Formula; Symmetry; Functional; Result
NaPF6; P6322, hexagonal; PBEsol, of the electrons alone, at long wavelengths; "refractive index n 1.272; optical anisotropy Δn 0.009"
ThZr(CN2)N2; P3m1; DFT (r2SCAN); total magnetic moment per atom 0.00 μB/atom